Simulation summary

Ta4Nb (space group I4/mmm), keeping the NbW4 lattice by HSE06 hybrid DFT => computed band gap 0.00 eV
Bi2EuO4I (space group P4/mmm) by PBEsol+U+SOC => computed band gap 1.05 eV
ZrBa2GeO6 (space group Fm-3m) by DFT (PBEsol) => computed band gap 3.90 eV
AgPtBa6 (space group Amm2) by HSE06 hybrid DFT => computed band gap 0.00 eV